Calculations on NaAg2Cl3 (I4/mmm) with MS1 (remark: doubtful: it includes the strain energy of another functional's geometry) yield a formation energy from the elements of -0.91 eV atom⁻¹.
With PBEsol, we obtain for BaAuGe (P6̄m2) a formation energy from the elements of -0.66 eV atom⁻¹.